Compound  Space group  System  Theory  Result
ordered Ba0.5Sr0.5AlF5  C2  -  EV93  theoretical minimum direct band gap 7.456 eV
In2Ti5  C2/m  -3% uniaxial strain parallel to [001]  DFT (r2SCAN)  maximum first-shell bond length around titanium 3.203 Å; average strain perpendicular to the loading direction 1.121 %